DFT results

rock-salt ScN (Fm-3m, cubic), (001) surface, thickness t = 13.4 Å
functional: DFT (LDA)
DOS within ~0.2 eV of E_F: 0.019 states/eV per atom

Ag3In (C2/m, monoclinic)
functional: DFT-r2SCAN
remark: doubtful
DOS within ~0.2 eV of E_F: 0.275 states/eV per atom

ZrTi2N3 (Immm, orthorhombic), (010) surface, thickness t = 8.8 Å
functional: rev-vdW-DF2
DOS within ~0.2 eV of E_F: 0.494 states/eV per atom

TaW (Cmmm, orthorhombic)
functional: DFT-PBEsol
DOS within ~0.2 eV of E_F: 0.762 states/eV per atom
average Fermi velocity: 6.273 10⁵ m/s

IrNiGe2 (Pmn21, orthorhombic), (100) surface, thickness t = 5.4 Å
functional: DFT-PBE
DOS within ~0.2 eV of E_F: 0.501 states/eV per atom

WMoTe4 (Pmn21, orthorhombic), atomically thin sheet, 1-layer slab
functional: r²SCAN+rVV10
DOS within ~0.2 eV of E_F: 0.135 states/eV per atom

WMoN2 (Pnnm), (100) surface, 4.9 Å film
functional: DFT-PBEsol
DOS within ~0.2 eV of E_F: 0.412 states/eV per atom

CuO (P42/mmc)
functional: r²SCAN+D3(BJ)
DOS within ~0.2 eV of E_F: 0.547 states/eV per atom
average Fermi velocity: 2.997 10⁵ m/s